| formula | symmetry | functional | shear modulus [GPa] | Young's modulus [GPa] |
|---|---|---|---|---|
| Ag2HgSnSe2S2 | C2 | r²SCAN+rVV10 | 12 | 33 |
| orthorhombic perovskite NdScO₃ | - | r²SCAN | 88 | 227 |
| Sc3MgIn4 | P4/mmm | r²SCAN | 42 | 104 |
| ThRu₃Si₂ | P6/mmm | r²SCAN | 98 | 254 |
| La₁₂Ni₆O₂₅ | C222 | r²SCAN | 67 | 174 |
| Ti₂NbTl | Cmcm | r²SCAN | 53 | 139 |
| TbCrTeO₆ | P-31c | r²SCAN+U | 80 | 207 |
| NiCuAl | P-3m1 | r²SCAN | 54 | 146 |